1. TiYGe₄ (space group Amm2): r²SCAN mean Bader basin volume (Y) 15.4 Å³, mean Bader basin volume (Ti) 11.1 Å³, mean Bader basin volume (Ge) 21.4 Å³
2. VCr₂ZnO₆ (space group P1): r2SCAN+U elastic constant (C44) 95.0 GPa, elastic constant (C55) 90.3 GPa, elastic constant (C66) 101 GPa, elastic constant (C14) -2.6 GPa, elastic constant (C15) -5.7 GPa, elastic constant (C16) -1.9 GPa
3. Ca3Y2Pt4 (space group P21/c): r²SCAN computed band gap 0.00 eV
4. TiCr₂S₄ (space group Cm): r²SCAN shear modulus 46.7 GPa, Young's modulus 115 GPa, Poisson ratio 0.23, density 3.90 g/cm³, hydrostatic bulk modulus 70.7 GPa, universal anisotropy index 0.50